Calculated properties

formula  system  method  remark  result
Si vacancy with 3 N in place of 3 C beside it near the interface of nitrided SiO2 on the polar faces of 4H-SiC  Si-face 4H-SiC(0001)/nitrided SiO$_2$ interface 1, 3.2 Å on the 4H-SiC side  TASK  one site in one model; the same calculation in HSE06 missed its lab check  thermodynamic charge-state transition energy (+1/0) measured from the valence band top of 4H-SiC 0.95 eV; thermodynamic charge-state transition energy (0/-1) measured from the valence band top of 4H-SiC 1.13 eV
carbon vacancy close to the interface between an Al$_2$O$_3$ overlayer and 4H-SiC(0001)  within the 4H-SiC layer, 1.4 Å from its Si-polar (0001) face adjoining Al$_2$O$_3$ at interface 1, site bonded to 4 Si  TASK  one site in one model; a metastable level in HSE06; the same calculation in HSE06 missed its lab check  thermodynamic charge-state transition energy (0/-1) measured from the valence band top of 4H-SiC 2.87 eV; thermodynamic charge-state transition energy (-1/-2) measured from the valence band top of 4H-SiC 2.37 eV